Computed values

We ran PBEsol on Ca2Ti2O5 (P4/mmm, no. 123) and found that its density of states within about 0.2 eV of the Fermi level is 0.362 states/eV per atom. We ran HSE06 on Ag (Fm-3m, no. 225) and found that its density of states within about 0.2 eV of the Fermi level is 0.238 states/eV per atom and its mean Fermi velocity is 16.08 10⁵ m/s. We ran MS2 on LuRuZn4 (F-43m, no. 216) (remark: doubtful: the average over energy may be far from the value at the Fermi level itself, and can even change the other way) and found that its density of states within about 0.2 eV of the Fermi level is 0.526 states/eV per atom. We ran r2SCAN+SOC on TiSb3P (Pm, no. 6) (+1% uniaxial strain along [010]) and found that its density of states within about 0.2 eV of the Fermi level is 0.596 states/eV per atom. We ran r2SCAN on NiMo8 (I4/mmm) and found that its density of states within about 0.2 eV of the Fermi level is 0.974 states/eV per atom, its shear modulus (Hill average) is 86.17 GPa, its Young's modulus (Hill average) is 232.8 GPa, its elastic constant C11 is 380.8 GPa, its elastic constant C12 is 197.3 GPa and its elastic constant C13 is 193.2 GPa. We ran HSE06 on CuAl5 (P-3m1, no. 164) and found that its density of states within about 0.2 eV of the Fermi level is 0.361 states/eV per atom. We ran WC on AuIn2 (Fm-3m, no. 225) (+3% biaxial strain in the (110) plane, other dimensions held) and found that its density of states within about 0.2 eV of the Fermi level is 0.347 states/eV per atom and its mean Fermi velocity is 11.80 10⁵ m/s. When Ca2TaO4 (I4/mmm) is calculated with LDA, the density of states within about 0.2 eV of the Fermi level is 0.315 states/eV per atom.